Simulation summary

crystal; symmetry; system; method; remark; result
surface reaction CH₃C(CH₂)NC(CH₃)NC(CH₂)CH₂* → CH₂C(CH₂)NC(CH₃)NC(CH₂)CH₂* + H* on the Ni-terminated δ-Ni₂Si(100) surface (axes b < a < c); -; -; rev-vdW-DF2; not checked against measurements; reaction energy with each species adsorbed separately 0.29 eV
first transition state in the aqueous cleavage of the Al-N bond of [Al(OH)3-NH2]⁻ (a cluster model of AlN in an alkali) by HF; -; "3 further explicit waters, etchant at 1 mol/L, a path on which the metal first binds the new group; at this point: Al-F forms"; ωB97M-V/SMD//B3LYP-D4; -; "Wiberg bond index (WBI) for the Al-N bond to the departing group 0.38; IAO net charge q(Al) of the central atom 1.47 e; IAO partial charge of the leaving nitrogen atom -0.81 e; WBI of the forming Al–F bond 0.10"
amorphous InGaZnO4 of low density (5.53 g/cm³); -; "O atom (bonded to 2 Ga and 1 Zn; 3.16 Å from the defect) at an O vacancy holding two H (charge +2; as one H on metal and a hydroxyl; the missing O was bonded to 2 In and 2 Zn; nearest metals In at 1.9 Å, In at 2.1 Å, Zn at 2.4 Å, Zn at 3.1 Å and Ga at 3.6 Å)"; r2SCAN meta-GGA; "not checked against measurements; a learned potential made the glass; without the cell's charged background, about 0.2 eV higher per unit of positive charge; with the core hole its sign may differ"; "initial-state O 1s core-level binding energy shift relative to the O average in the defect-free film 0.12 eV; initial-state contribution to the O 1s binding energy shift, referenced to the same atom with no defect present 0.01 eV"
wurtzite gallium mononitride; P6₃mc; substitutional Co on the Ga site; DD-RSH-CAM; this method missed its lab check on levels; photoluminescence linewidth at 300 K for recombination of a conduction-band electron with the defect in charge state 0 0.54 eV
4H-carborundum; -; Al–vacancy defect pair (Al_Si–V_C), 4H polytype, charge 0, spin 1/2, on the hexagonal site of C and the quasi-cubic site of Si, about Cs symmetry, nucleus: Si with 3 C at 1.87 to 1.88 Å, with the most spin; HSE06 hybrid DFT; the isotropic part lacks core polarization; "eigenvalue of A(²⁹Si) closest to zero -296 MHz; ²⁹Si hyperfine parameter A2 (principal values ordered by magnitude) -297 MHz; ²⁹Si A-tensor eigenvalue of greatest magnitude -444 MHz"
tetragonal (P42/nmc) Hf0.5Zr0.5O2 with Ta on 3.12% of the cation sites and N on 1.56% of the anion sites; -; stress-free, one quasi-random Zr16Hf15TaO63N cell; HSE06 hybrid DFT; "the same calculation in r2SCAN+rVV10 missed its lab check; functionals disagree widely"; "mean static dielectric constant at fixed strain 68.1; lowest principal static dielectric constant at constant strain 18.6; intermediate principal static κ at fixed strain 84.7; largest principal static dielectric constant at fixed strain 100.9"
chd (1,3-cyclohexadiene) adsorbed on Ir(211); -; 1.82 nm² cell, chd: 1,3-cyclohexadiene; rev-vdW-DF2; -; "φ (coverage 3.8 nm⁻²) 3.91 eV; layer-averaged Bader charge of the adsorbates at a surface density of 3.8 nm⁻² -0.19 e"
SiH₃F/Mo(321); -; -; r²SCAN+rVV10//rev-vdW-DF2; "the same calculation in rev-vdW-DF2 missed its lab check; some starts fell apart, so it may be short-lived"; "chemisorption or physisorption energy (negative if bound) -2.69 eV; ΔE_form with HF, SiH₄ and H₂ gases as the energy reference -3.84 eV"
elementary step CH₃NH* + * → CH₃N* + H* on NiSi₂(111) with Si termination; -; -; harmonic transition-state theory on optB88-vdW//rev-vdW-DF2; the same calculation in rev-vdW-DF2 missed its lab check on barriers; "log10(kf/s⁻¹) at 200 °C -3.8; log10(kf/s⁻¹) at 300 °C -1.1; log10(kf/s⁻¹) at 400 °C 0.9; base-10 logarithm of the per-site reverse rate constant in s⁻¹ at 300 °C and unit coverages 6.7"
Pt(MeCp)Me3 adsorbed on hydroxylated anatase TiO2(001), with 4.7 terminal OH per nm²; -; coverage 0.78 per nm², intact; HSE06-D3//r²SCAN+rVV10; "not checked against measurements; the real surface's reconstruction is left out"; E_slab+ads − E_slab − E_ads,free -0.92 eV
vapor-phase conversion of MoI₄ and AlCl₃ into MoClI₃ and AlCl₂I by exchange of ligands; -; -; collision-limit rate theory on r²SCAN-D4//ωB97X-D3(BJ); "not checked against measurements; no saddle was found, and the real rate may be far lower"; "upper bound on log10(k∞/cm³ molecule⁻¹ s⁻¹) at 100 °C -11.1; upper bound on log10(k∞/cm³ molecule⁻¹ s⁻¹) at 200 °C -10.5; upper bound on log10(k∞/cm³ molecule⁻¹ s⁻¹) at 300 °C -10.2; upper bound on log10(k∞/cm³ molecule⁻¹ s⁻¹) at 400 °C -10.0"
amorphous In-Ga-Zn oxide (In:Ga:Zn = 1:3:6); -; "Ga atom (neighbours O at 1.82, 1.86, 1.88 and 1.91 Å; nearest metal Ga at 2.97 Å; 5.14 Å from the defect) at an O vacancy holding one H (charge 0; as H on metal; the missing O was bonded to 2 Ga and 2 Zn; nearest metals Zn at 1.8 Å, Zn at 2.2 Å, Ga at 2.7 Å, Ga at 3.1 Å and Ga at 3.4 Å)"; r2SCAN meta-GGA; "a learned potential made the glass; this form is never the stable one in HSE06"; "spin-up minus spin-down s-electron count in the atomic PAW sphere 0.002 electrons; spin-up minus spin-down p occupancy of the atom's PAW sphere 0.001 electrons; d-orbital spin population in the atom's PAW sphere 0.001 electrons"
amorphous In-Ga-Zn oxide (In:Ga:Zn = 2:1:2); -; Ga atom (bonded to 4 O at 1.79 to 1.87 Å) (the lower in coupling of 2 such), defect-free, quenched sample 4; r2SCAN meta-GGA; "such values missed their lab check; a learned potential made the glass"; "⁷¹Ga quadrupole coupling constant (C_Q) -21.2 MHz; quadrupole asymmetry parameter η 0.02"
gas-phase reaction BCl3 → BCl2 + Cl; -; -; ωB97M(2)//PBE0-D3(BJ); not checked against measurements; bond dissociation enthalpy at 298 K 497.6 kJ/mol
the aqueous cleavage of the Y-O bond of Y(OH)F(H2O)-OY(OH)2(H2O) (a cluster model of Y2O3) by HCl; -; 3 further explicit waters, etchant at 1 mol/L, its parts already together, a path on which the metal first binds the new group; LC-ωPBE-D3(BJ)/SMD//B3LYP-D4; "this method missed its lab check; the change with temperature is unreliable; the metal has fewer neighbors than in many solids, so may react far more easily than its film; the metal may hold too few waters; ωB97M-V's barriers on metals are below measured ones; forms with a further bridge, which can be much lower, were left out"; log10 k (Eyring, per bond, k in s⁻¹, 80 °C, 1 M preassociated etchant) 5.5
L12 Pt3In; Pm-3m; r2SCAN structure; r2SCAN meta-GGA; -; "ballistic conductance per unit area across the (001) plane 0.774 ×10¹⁵ S/m²; ballistic conductance per unit area across the (110) plane 0.759 ×10¹⁵ S/m²; ballistic conductance per unit area across the (111) plane 0.772 ×10¹⁵ S/m²"